Computed values

| formula | method | remark | transition-state energy relative to the separately adsorbed reactants [eV] |
|---|---|---|---|
| Rh(100) surface reaction step RhCl(PF3)2(s) + BH2(s) → Rh(PF3)2(s) + BH2Cl(s), with (s) denoting an adsorbed surface species | RPBE//rev-vdW-DF2 | a bond is so stretched that an adsorbate may be little more than its pieces; only an estimate, as no saddle converged; further bonds break past the saddle; the top lies below the separated reactants or products | 0.71 |